Calculated properties

an excess carbon atom in a-Al60Ti40 (mean of the per-cell values) was studied in r²SCAN on a learned potential's geometries (remark: a learned potential made the glass; too high, as those sites weren't relaxed in DFT), where its median energy of its other sites above the most stable equals 1.63 eV.